Computed values

1. rhombohedral Ni3Te2S2 (space group R-3c): DFT (r2SCAN) density 6.50 g/cm³, cohesive energy 3.72 eV/atom, states at Fermi level 0.72 per eV per atom
2. monoclinic Li7Si2O10As (space group Cm): DD-RSH-CAM with spin-orbit coupling calculated excess of the least direct gap over the band gap by DD-RSH-CAM 0.06 eV
3. CoNi5Cu (space group Cm): DFT (r2SCAN) density 9.25 g/cm³, energy above competing phases 45 meV/atom, cohesive energy 4.52 eV/atom, states at Fermi level 1.02 per eV per atom
4. rhombohedral RhCo6 (space group R-3), transition: Curie: PBE force theorem Curie-Weiss temperature by the force theorem 1518 K, magnon bandwidth by the force theorem 570 meV, spin-wave stiffness by the force theorem 540 meV Å²